[r2SCAN] magnesium oxide in No. 225, fully relaxed (111)[-1-12] shear deformation (remark: past the first instability in r2SCAN): minimum Mg–O distance at maximum stress among atoms that are neighbors in the unstrained crystal = 2.01 Å, largest separation of initially neighbouring magnesium and oxygen atoms at the highest stress reached = 2.49 Å
[PBE0-D3(BJ)] gaseous [Mg(acac)2]2, acac: acetylacetonato: minimum Mg-O distance from the central atom to a ligand = 1.957 Å, maximum centre–ligand Mg–O bond distance = 2.179 Å, q(Mg) of the central atom, IAO = 1.63 e, net Bader charge on the Mg center = 1.78 e, central atom–central atom distance = 2.874 Å
[ωB97X-D3(BJ)] gaseous Mg(OH)(OtBu)⁺, doublet, cation of: (tert-butoxo)(hydroxo)magnesium: minimum center–ligand bond length r(Mg–O) = 1.725 Å, longest Mg(center)–O(ligand) distance = 1.888 Å, θ_O-Mg-O = 176 degrees
[ωB97X-D3(BJ)] gaseous Mg(O2CH)⁻, singlet, anion of: (formato)magnesium: minimum center–ligand bond length r(Mg–O) = 2.255 Å, longest Mg(center)–O(ligand) distance = 2.261 Å, θ_O-Mg-O = 59 degrees